| compound | space group | case | functional | remark | highest phonon wavenumber at q = 0 (without LO–TO splitting) [cm^-1] |
|---|---|---|---|---|---|
| SrLaAg2Ge2 | No. 164 | - | PBEsol | without LO-TO splitting | 184 |
| InAuO2 | No. 194 | - | r2SCAN | without LO-TO splitting | 672 |
| Na2CdBr4 | No. 65 | - | r2SCAN | without LO-TO splitting | 191 |
| K2LiSb | No. 216 | - | PBEsol | without LO-TO splitting | 206 |
| SnBi2Se2Te2 | No. 160 | (0001)-plane biaxial strain: -0.8% | rVV10 | without LO-TO splitting | 157 |
| InAl4N5 | No. 166 | - | PBEsol | without LO-TO splitting | 786 |
| YScSi2 | No. 38 | - | PBEsol | without LO-TO splitting | 377 |
| MoPt2-type VNi2 | - | under uniaxial strain of +3% in the [001] direction, other dimensions fixed | MEAM (force field) | doubtful: it relaxed to a cell whose proportions differ from the given one's by over 8%; without LO-TO splitting | 353 |